1. InAuSb (P3m1), (11-20) surface plane, 8.1 Å thick layer: SOGGA (remark: doubtful: it includes the strain energy of another functional's geometry) surface energy σ 0.75 J m⁻²
2. AlFeGe (P4/nmm), (001) surface plane, 5.5 Å thick layer: r2SCAN+rVV10 surface energy σ 1.68 J m⁻²
3. Fe4YbGe2 (P42/mnm), (001) surface plane, 9.4 Å thick layer: r2SCAN (remark: doubtful: it includes the strain energy of another functional's geometry) surface energy σ 1.51 J m⁻²
4. Ba2Si (Pnma), (010) surface plane, 7.9 Å thick layer: PBEsol surface energy σ 0.55 J m⁻²
5. FeB-type HfSi (Pnma), (001) surface plane, 10.4 Å thick layer: PBEsol surface energy σ 2.58 J m⁻²
6. CuNb2Ti (P4mm), (110) surface plane, 4.6 Å thick layer: optB88-vdW (remark: doubtful: it includes the strain energy of another functional's geometry) surface energy σ 2.17 J m⁻²
7. BaCuSn (C2/m), (010) surface, 8.7 Å film: LDA surface energy σ 1.08 J m⁻²
8. Bi2S3 (R-3c), (0001) surface plane, 12.4 Å thick layer: r2SCAN+D4 surface energy σ 0.42 J m⁻²
9. Nb8Ir (I4/mmm), (110) surface, 13.7 Å film: HSE12s (remark: doubtful: it includes the strain energy of another functional's geometry) surface energy σ 2.67 J m⁻²
10. Cu2ScYO4 (P-3m1), (11-20) surface plane, 6.7 Å thick layer: HSE06 surface energy σ 0.90 J m⁻²
11. Mg8Ag6Sn (R-3), (10-11) surface, 12.8 Å film: r2SCAN surface energy σ 0.97 J m⁻²
12. Y4Rh2Au (R-3m), (10-11) surface, 8.2 Å film: BEEF-vdW (remark: doubtful: it includes the strain energy of another functional's geometry) surface energy σ 1.08 J m⁻²
13. CrAu8Ag2 (P-1), (100) surface, 9.8 Å film: r2SCAN (remark: not the ground state) surface energy σ 1.08 J m⁻²
14. orthorhombic Pt3Si, (100) surface plane, 13.8 Å thick layer: PBEsol surface energy σ 1.96 J m⁻²
15. CuZn8 (I4/mmm), (110) surface, 11.4 Å film: HSE06 (remark: doubtful: it includes the strain energy of another functional's geometry) surface energy σ 0.97 J m⁻²
16. Cu2Ta (P6/mmm), (11-20) surface plane, 10.5 Å thick layer: EAM (force field) surface energy σ 1.72 J m⁻²
17. YPt2GaSi (P4/nmm), (100) surface, 6.2 Å film: PET-OMAD-S (machine-learned potential) surface energy σ 1.37 J m⁻²
18. Ti3Rh2Pt2 (C2/m), (001) surface, 6.3 Å film: r2SCAN surface energy σ 2.04 J m⁻²
19. Mg2C3 (Pnnm), (001) surface plane, 9.3 Å thick layer: LDA (remark: doubtful: it includes the strain energy of another functional's geometry) surface energy σ 1.16 J m⁻²
20. Co4Pt5Ni (P4/mmm), (110) surface, 7.5 Å film: GAM (remark: doubtful: it includes the strain energy of another functional's geometry) surface energy σ 2.00 J m⁻²
21. ordered Ba0.5Ca0.5O (Pnma), (010) surface plane, 5.5 Å thick layer: PBEsol surface energy σ 0.89 J m⁻²
22. ZnAg6Au5 (Immm), (001) surface plane, 18.1 Å thick layer: r2SCAN+D4 (remark: doubtful: it includes the strain energy of another functional's geometry) surface energy σ 1.26 J m⁻²
23. YbRu2Si2 (I4/mmm), (100) surface, 4.1 Å film: BEEF-vdW (remark: doubtful: it includes the strain energy of another functional's geometry) surface energy σ 2.00 J m⁻²
24. Al6CuPt3 (P3m1), (11-20) surface plane, 4.2 Å thick layer: r2SCAN+SOC (remark: doubtful: it includes the strain energy of another functional's geometry) surface energy σ 1.52 J m⁻²
25. CaBi2O4 (C2/m), (010) surface, 8.8 Å film: SevenNet-0 (machine-learned potential) surface energy σ 0.71 J m⁻²
26. Ga6PAs5 (C2), (100) surface plane, 11.9 Å thick layer: LDA (remark: doubtful: it includes the strain energy of another functional's geometry) surface energy σ 0.80 J m⁻²
27. VAgBaTe3 (P21/m), (100) surface plane, 7.8 Å thick layer: PET-OMat-S (machine-learned potential) surface energy σ 0.38 J m⁻²
28. RuCaB (P4/nmm), (100) surface plane, 9.9 Å thick layer: PBEsol surface energy σ 1.46 J m⁻²
29. Ag2SrTe2 (I4/mmm), (100) surface plane, 4.2 Å thick layer: r2SCAN surface energy σ 0.39 J m⁻²
30. TiTa2Te4 (C2/m), (110) surface, 3.5 Å film: PBEsol surface energy σ 0.89 J m⁻²
31. LuNaO2 (R-3m), (11-20) surface plane, 9.9 Å thick layer: MACE-MPA-0 (machine-learned potential) surface energy σ 1.45 J m⁻²
32. Rh2Ti (Cmmm), (100) surface plane, 7.6 Å thick layer: r2SCAN surface energy σ 2.57 J m⁻²